{"compound": "gaseous SeCl(SH)", "system": "name: chloro(sulfanyl)selenium", "method": "binary-encounter-Bethe (BEB) theory on G0W0 levels//ωB97X-D3(BJ)", "remark": "this method missed its lab check", "peak electron-impact TICS [Å²]": 12.1}
{"compound": "(CH₃)₂NNH₂* → N(CH₃)₂* + NH₂* on Mo(110) precovered with 5.3 I atoms/nm²", "system": "simulation cell of 1.12 nm² in the surface plane", "method": "harmonic transition-state theory on optB88-vdW//rev-vdW-DF2", "remark": "the same calculation in rev-vdW-DF2 missed its lab check on clean surfaces' barriers; the barrier may be too high, as the path starts above the reactants' lowest state; the layer rearranges into a higher form than its reference, and a lower one may exist; any barrier to entering the layer is left out; may be too fast, as any rise to the separated fragments isn't counted", "decadic logarithm of the reactive sticking coefficient at 300 °C in the absence of blocking by the layer": -3.3}
{"compound": "diamond-cubic Ge", "space_group": "Fd-3m", "system": "Fe interstitial, at the measured lattice, charge +1, spin 3/2, about C3v symmetry, nucleus: Fe with 10 Ge at 2.52 to 2.92 Å, part of the defect and with the most spin", "method": "PBEsol on HSE06 geometries", "atomic spin population (Voronoi partitioning) [electrons]": 2.457}
{"compound": "amorphous InGaZnO_x (In/Ga/Zn molar ratio 3/2/1)", "system": "H atom (neighbours Ga at 1.57 Å (which has 3 O), Zn at 1.88 Å (4 O); nearest O at 2.42 and 2.62 Å) at an O vacancy with one H 3.5 Å away (charge -1; as H on metal; the missing O was bonded to 1 Ga and 3 Zn; the metals nearest to the vacant site are Zn at 1.5 Å, Ga at 1.7 Å, Zn at 2.0 Å, In at 3.3 Å and Ga at 3.5 Å)", "method": "HSE06 on r²SCAN geometries", "remark": "such values missed their lab check, which had only other elements; a learned potential made the glass; metals trap two of the electrons, and in HSE06 such forms are almost never as stable as charge +1", "²H C_Q [MHz]": 0.087, "asymmetry ηQ of the quadrupole coupling tensor": 0.15}
{"compound": "a-SrTiO₃", "system": "reaction Ti-O + H2 → Ti-H + H-O of one molecule with one Ti-O bond, at one 1.84 Å bond picked for a low product, with the attacked Ti bonded to 5 O, and the leaving O to 1 Ti and 4 Sr at angles of 89°, 95°, 105° and 159° to the bond, at the transition state", "method": "r²SCAN+rVV10", "remark": "a learned potential made the glass; other bonds change too; reducing the cations instead may be far more favourable; the attacked bond doesn't fully break", "imaginary frequency ν‡ with the rest of the glass network frozen [1/cm]": 839, "d(Ti–O) between the attacked and leaving atoms [Å]": 2.03, "separation between the Ti under attack and the incoming molecule's attacking H [Å]": 2.14, "r(attacking H···transferred H) [Å]": 0.96, "interatomic distance between the departing O and the migrating H [Å]": 1.30}
{"compound": "α-cristobalite SiO₂(101) with 4.9 Q3 silanols (single Si-OH) per nm²", "system": "reaction O-Sb(OEt)2* + H2S → O-Sb(OEt)(SH)* + EtOH (co-reactant's ligand exchange; following O-H* + Sb(OEt)3 → O-Sb(OEt)2* + EtOH; the grafted Sb is bonded to one O of the surface), 1.63 nm² slab cell", "method": "r²SCAN+rVV10", "bond distance of the new Sb-S bond in the product state [Å]": 2.43}
{"compound": "monoclinic HfO2", "space_group": "P21/c", "system": "interstitial Rh, charge 0, spin 1/2, about C1 symmetry, nucleus: Hf with 7 O at 2.04 to 2.24 Å, 4.05 Å from the atom with the most spin", "method": "DD-PBE0 on HSE06 geometries", "remark": "hardly checked against measurements for such a metal; this charge is never the stable one; the isotropic part lacks core polarization", "isotropic hyperfine coupling constant of ¹⁷⁷Hf [MHz]": 6.14, "¹⁷⁷Hf dipolar HFC A_dip (A∥ = A_iso + 2A_dip) [MHz]": 0.82}
{"compound": "hexagonal La2O3", "space_group": "P-3m1", "system": "N on O's site, net spin 1 μB at charge +6 and 0 μB at charge +5, in a metastable form at charge +5", "method": "DD-r²SCAN", "remark": "it has rearranged away from the named sites; one charge is never the lowest (negative U); an unsure charge correction; such values missed their lab check", "vertical luminescence energy for conduction-band electron capture, initial defect charge +6 [eV]": 3.43}
{"compound": "wurtzite AlN", "system": "Ge-O pair (Ge_{Al}–O_{N}), charge -1, spin 1/2, about C1 symmetry, nucleus: N with 3 Al at 1.82 to 1.84 Å, 2.33 Å from the atom with the most spin", "method": "DD-PBE0 on HSE06 geometries", "remark": "this charge is never the stable one", "¹⁴N isotropic hyperfine coupling constant [MHz]": 60.3, "axial part b of the ¹⁴N hyperfine interaction (A∥ = a_iso + 2b) [MHz]": 5.68, "quadrupolar coupling constant CQ for nitrogen-14 [MHz]": 0.68, "atomic spin population (Voronoi partitioning) [electrons]": 0.131}
{"compound": "amorphous InGaZnO₄ with a surface OH density of 6.9 nm⁻²", "system": "C atom (in C11H24N3Zr; bonded to H, 2 C and Zr; one of 5 alike) of reacted ZrCp(NMe2)3 (turned into C11H24N3Zr (with H from the slab, on Ga and O)), adsorbate coverage of 0.86 per nm²", "method": "PBEsol ΔSCF on r²SCAN+rVV10 geometries", "remark": "not checked against measurements; one small patch, and a learned potential made the glass; the surface is metastable, as it has a lower form; other products may be lower", "core-level C 1s binding-energy shift relative to C bonded to H, 2 C and Zr in gaseous ZrCp(NMe2)3 [eV]": -0.10}
{"compound": "the gas-phase dissociation Cu(nacnac)(C2H4)⁺ → Cu(C2H4)⁺ + nacnac", "system": "nacnac: N,N'-dimethyl-2,4-pentanediiminato", "method": "ωB97M-V//ωB97X-D3(BJ)", "remark": "not checked against measurements", "dissociation energy at 0 K [eV]": 3.95}
{"compound": "Ag(100) + 12.0 O/nm² (adsorbed on the bare surface)", "system": "reaction O(g) → O(surface), lateral cell area of 1.33 nm²", "method": "r²SCAN+rVV10", "remark": "this method missed its lab check; a rebuilt layer, which a real surface needn't reach", "cumulative average reaction energy up to this coverage, starting from zero [eV]": -3.46}
{"compound": "amorphous Si₄₀C₄₄H₆₀ (SiC:H, [H] = 42 at.%)", "system": "reaction Si-C + HBr → Si-Br + H-C of one molecule with one Si-C bond, at one 1.89 Å bond picked for a low product, with the attacked Si bonded to 4 C, and the leaving C to 1 H and 3 Si at angles of 84°, 113° and 116° to the bond, in the product", "method": "r²SCAN+rVV10", "remark": "the glass is a bond-switching model", "d(Si–C) between the attacked and leaving atoms [Å]": 3.48, "distance between the attacked Si and the Br of the molecule [Å]": 2.28, "r(Br_mol···H_transferred) [Å]": 2.54, "interatomic distance between the departing C and the migrating H [Å]": 1.09}
{"compound": "Si(001)-(2×1) surface terminated with hydrogen except at the reaction site", "system": "band of the antisymmetric Ge-H stretch of GeH3 bonded to Sn (2 modes per cell) at the reacting site after the step Ge2H6(g) → GeH3* + GeH3* (at the two atoms of one dimer (bare Si and bare Sn)), lateral cell size 2.4 nm²", "method": "DFT-PBEsol", "remark": "not checked against measurements; the product may have lower forms", "IIR per cell (E ⊥ surface) [km/mol]": 12}
{"compound": "bare Ru(0001)", "system": "band of the antisymmetric W-F stretch of F bonded to Ru and W (the higher in wavenumber of 2 such; one mode per cell) at the reacting site before the step WF5* → WF4* + F* (earlier: WF6 dissociates at its bond to F), 1.0 nm² cell", "method": "r²SCAN+rVV10", "remark": "not checked against measurements", "IIR per cell (E ⊥ surface) [km/mol]": 0.0}
{"compound": "reaction WH2Cp2* + H* → WHCp2* + H2* on W(110)", "method": "harmonic transition-state theory on r²SCAN+rVV10//rev-vdW-DF2", "remark": "the same calculation in rev-vdW-DF2 missed its lab check on barriers; an adsorbate's ring lies on the surface, and has nearly left its metal; the barrier may be far too high, as the path may not begin at the reactant's lowest pose", "log10 of the forward rate constant in s⁻¹ at 200 °C, per site at unit coverages": -7.0, "log10 of the forward rate constant in s⁻¹ at 300 °C, per site at unit coverages": -3.3, "log10 of the forward rate constant in s⁻¹ at 400 °C, per site at unit coverages": -0.7, "log10(k_rev/s⁻¹) at 300 °C, per site at unit coverages": 3.4}
{"compound": "elementary step SiHCl₃* → SiHCl₂* + Cl* on the Si termination of tetragonal MoSi₂(112) at 6.5 nm⁻² Br precoverage", "system": "simulation cell of 1.24 nm² in the surface plane", "method": "r²SCAN+rVV10//rev-vdW-DF2", "remark": "the same calculation in rev-vdW-DF2 missed its lab check on clean surfaces' barriers; the surface itself rearranges; the layer rearranges into a lower form than its reference; the layer has a lower arrangement that the search missed; the barrier may be too high, as the path starts above the reactants' lowest state; counts from the reactant's rearranged layer; the top may be too high, as its layer is in a higher form than the reactant's", "intrinsic activation energy of the surface step, from the adsorbed reactant [eV]": 2.32}
{"compound": "amorphous Ga-Zn oxide (Ga:Zn = 2:1)", "system": "O atom (neighbours Ga at 1.82 Å (which has 4 O), Ga at 1.95 Å (5 O), Zn at 1.98 Å (4 O)), defect-free, quenched sample 4, 1 eV broadening, energy scale calibrated to ZnO's measured peak", "method": "r²SCAN with half a core hole", "remark": "not checked against measurements; a learned potential made the glass", "O K-edge σ_abs at peak 1 of 3 [Mb]": 1.08, "σ_abs at O K-edge peak 2 of 3 [Mb]": 1.04, "σ_peak (O K-edge XAS, peak 3 of 3) [Mb]": 0.57}
{"compound": "VN", "space_group": "P-6m2", "system": "substitutional Bi impurity at the vanadium site", "method": "DFT-r2SCAN", "remark": "not checked against measurements", "solution energy of Bi relative to bulk Bi and bulk V [eV]": 9.87}
{"compound": "amorphous Al2O3 with 7.2 OH per nm²", "system": "reaction O-H* + Si2Cl6 → O-Si(SiCl3)Cl2* + HCl (first ligand exchange; SiCl3 = trichlorosilyl), 1.11 nm² cell", "method": "r²SCAN+rVV10", "remark": "one patch of a glass that a learned potential made; other bonds change too", "difference in zero-point energy between the transition state and the adsorbed state [eV]": -0.08, "ZPE correction to the transition state energy, referenced to the separated reactants [eV]": -0.02, "zero-point vibrational contribution to ΔE_ads in the pre-reaction state [eV]": 0.06, "ZPE(separated products) − ZPE(separated reactants) [eV]": -0.09}
{"compound": "gas-phase protolysis Ti(N(CH3)2)2Cl2 + CH3OH → Ti(N(CH3)2)2(CH3O)Cl + HCl", "method": "transition-state theory with Eckart tunneling on ωB97M-V//ωB97X-D3(BJ)", "remark": "this method missed its lab check on rates", "log₁₀ reaction probability per collision (100 °C, high-pressure limit)": -7.8, "log₁₀ reaction probability per collision (200 °C, high-pressure limit)": -7.4, "log₁₀ reaction probability per collision (300 °C, high-pressure limit)": -7.1, "log₁₀ reaction probability per collision (400 °C, high-pressure limit)": -6.8}
{"compound": "baddeleyite (ZrO₂)", "system": "Cl-Sc pair (Cl_{O}–Sc_{Zr}), charge +1, spin 1/2, on the O site with 3 Zr at a mean 2.09 Å, about C1 symmetry, nucleus: O with 3 Zr at 2.04 to 2.17 Å, 2.65 Å from the atom with the most spin", "method": "DFT-HSE06", "remark": "this charge is never the stable one", "principal component of A(¹⁷O) with the smallest absolute value [MHz]": -0.54, "intermediate-magnitude principal value of the ¹⁷O hyperfine tensor [MHz]": -0.84, "largest-magnitude principal value of the ¹⁷O hyperfine tensor [MHz]": -26.0, "core-polarization contribution to the ¹⁷O isotropic hyperfine coupling constant [MHz]": 7.03}
{"compound": "interstitial O near the interface of amorphous Al2O3 on bixbyite In2O3(001)", "system": "2.7 Å into the amorphous Al2O3 from interface 2, bonded to 1 Al + 1 In + 1 O at charge +2, bonded to 2 Al + 2 In at charge -2, Fermi level at the VBM of bixbyite In2O3, against O2 molecules", "method": "HISS", "remark": "one site in one model; not checked against measurements", "formation energy of the 0 charge state [eV]": 0.70}
{"compound": "zinc-blende SiC", "system": "substitutional Te impurity at the C site, defect charge +1, spin magnetic moment 1 μB", "method": "HSE06 (partly with r²SCAN force constants) + T-matrix", "remark": "not checked against measurements; the defect's scattering is probably a little low; a charged defect's resonance can depend on the cell's size; leaves out scattering by the defect's spin or reorientation", "minimum resonant phonon-scattering frequency, sharp or broad, from the phase shifts δ(ω) [THz]": 4.0}
{"compound": "SiCl₂F* dissociation to SiClF* and Cl* on C54-phase TiSi₂(131) with mixed Si/Ti termination (indexed with a < b < c)", "method": "optB88-vdW//rev-vdW-DF2", "remark": "not checked against measurements", "reaction energy for separately adsorbed reactants and products [eV]": -0.75}
{"compound": "fluorinated bixbyite In2O3(111), with 3.4 F per nm²", "system": "ligand transfer F* + SiCl3(CH3) → Cl* + SiFCl2(CH3), which hands Cl to a top In atom (originally bonded to 3 O and 3 F), 1.78 nm² cell", "method": "transition-state theory on r²SCAN+rVV10", "remark": "this method missed its lab check on barriers; the reagent may bind far more strongly at the surface's O", "log10 of the kinetic constant in s⁻¹ for the adsorbed molecule passing over the barrier at 150 °C": 2.0, "log10 of the kinetic constant in s⁻¹ for the adsorbed molecule passing over the barrier at 250 °C": 3.8, "log10 of the kinetic constant in s⁻¹ for the adsorbed molecule passing over the barrier at 350 °C": 5.0}
{"compound": "a-Al₂O₃-coated a-In₃GaZn₂O₈", "system": "In atom (bonded to 1 H at 2.05 Å and 5 O at 2.09 to 2.30 Å; bonded to the added H; 1.1 Å into the amorphous In3GaZn2O8 from the interface) at an O vacancy with added H (charge +1; 0.8 Å into the amorphous In3GaZn2O8 from the interface) in a stack", "method": "r²SCAN ΔSCF on HSE06 geometries", "remark": "atoms' shifts narrowly missed their lab check; one small model of the interface", "In 3d core-level shift relative to the same atom in the defect-free structure [eV]": 0.49}
{"compound": "wurtzite ZnO", "system": "Na-Na pair (Na_{Zn}–Na_{Zn}), charge -1, spin 1/2, about Cs symmetry, nucleus: Zn with 4 O at 1.92 to 1.99 Å, 3.08 Å from the atom with the most spin", "method": "DD-PBE0 on HSE06 geometries", "CQ(⁶⁷Zn) [MHz]": -8.99, "atomic spin population (Voronoi partitioning) [electrons]": -0.002}
{"compound": "monolayer of MoS2, then modified (added O: 5.7 per nm²)", "system": "recoil ejection of S from the surface, kick along the outward normal to the S atom, which has 2 S-Mo and 1 S-S bonds to the surface and lies 4.55 Å below the highest atom, 1.40 nm² cell at 0 K", "method": "PBEsol on r²SCAN geometries", "remark": "not checked against measurements", "unrelaxed removal energy of neutral S (all atoms fixed) [eV]": 5.56}
{"compound": "amorphous Ga-Zn oxide (Ga:Zn = 1:5)", "system": "O atom (bonded to 4 Zn; 3.33 Å from the defect) at interstitial H (charge -1; as a hydroxyl; nearest metals Zn at 2.5 Å, Zn at 2.6 Å, Zn at 2.7 Å, Zn at 2.8 Å and Zn at 2.9 Å)", "method": "LAK on r²SCAN geometries", "remark": "such values missed their lab check; a learned potential made the glass; metals trap two of the electrons, and in HSE06 such forms are almost never as stable as charge +1; includes a lasting rearrangement of the glass", "¹⁷O quadrupole coupling constant (C_Q) [MHz]": 1.19}
{"compound": "ordered Hf₀.₅Zr₀.₅O₂", "space_group": "Pc", "system": "substitutional Ag impurity at the Hf site, N↑ − N↓ equivalent to 1 μB at q = -2 and 0 μB at q = -3", "method": "HISS", "remark": "the host also self-traps holes; such barriers missed their lab check, and real ones can be far lower", "Marcus barrier for hole capture in charge state -3 [eV]": 0.94}
{"compound": "gaseous SiF(OH)2", "system": "name: fluorodihydroxosilicon", "method": "binary-encounter-Bethe (BEB) theory on Hartree-Fock orbitals with an ωB97M-V threshold", "remark": "this method missed its lab check", "peak electron-impact TICS [Å²]": 6.77}